Formula	Space group	Method	Result
CaLaH5	I41md	r²SCAN + SOC	SOC-induced valence-band spin splitting 0.00 meV; conduction-band spin splitting 0.00 meV
BeGdKSe3	Cmcm, orthorhombic	r²SCAN+rVV10	hole eff. mass (a direction) 0.28 m₀; b-axis hole mass m_h,b 3.2 m₀; m_h* along c 18 m₀